Computed values

rev-vdW-DF2 run on NbW3S5Te3 (P3m1), Sb substituting for Te (site 1 of 3), 1 in 12 (remark: doubtful: it includes the strain energy of another functional's geometry) finished: substitution energy = 1.2 eV
PET-OMat-S (machine-learned potential) run on (110) beta-RbCuC2 surface, 6.3 Å slab finished: surface energy γ = 0.1 J m⁻²